Calculations on an O atom (bonded to 1 In and 3 Zn at 1.90 to 2.13 Å) in a-InGaZnO4 at a low density of 4.75 g/cm³ (sample 2, generated by quenching, no defect introduced) with DFT-r2SCAN (remark: such values missed their lab check; a learned potential made the glass) yield a quadrupole coupling C_Q of ¹⁷O of 2.94 MHz and a field-gradient asymmetry η of 0.36. Calculations on one B atom in place of C at a (4,4) stacking fault (quadruple Shockley type) on the (0001) plane of silicon carbide [P6_3mc] (4H polytype, Zhdanov notation read towards the Si face, charge state -1) with r2SCAN (VASP) yield a Bader charge of B (on the site nearest the fault plane) of -2.6 e, a shortest B-Si distance (on the site nearest the fault plane) of 1.903 Å, a displacement of B off its site (on the site nearest the fault plane) of 0.00 Å, a Bader charge of B (far from the fault) of -2.6 e, a shortest B-Si distance (far from the fault) of 1.906 Å and a displacement of B off its site (far from the fault) of 0.01 Å. With DFT-HSE06, we obtain for the (V_N–Ga_Al) defect complex in wurtzite aluminum nitride [P6_3mc] (ground-state configuration in each charge state) (remark: not checked against measurements) a lowest principal value of the elastic dipole (positive if it expands the crystal) (charge +1, Fermi level at the valence band top) of -3.8 eV, a middle principal value of the elastic dipole (positive if it expands the crystal) (charge +1, Fermi level at the valence band top) of -1.9 eV and a highest principal value of the elastic dipole (positive if it expands the crystal) (charge +1, Fermi level at the valence band top) of 7.6 eV. Calculations on a Nb atom (bonded to 5 Cl, and to O of the surface) of intact adsorbed NbCl5 on α-cristobalite SiO2(101) with 4.9 single silanols per nm² (coverage 0.61 per nm²) with r2SCAN ΔSCF on r2SCAN+rVV10 geometries (remark: its lab check passed, but had no case like this; its calibration, in a metal, may not carry over; less sure for a transition metal in a compound) yield a core-level Nb 3d5/2 binding energy (from the vacuum level of the adsorbate-free surface, calibrated to one measured line) of 213.93 eV.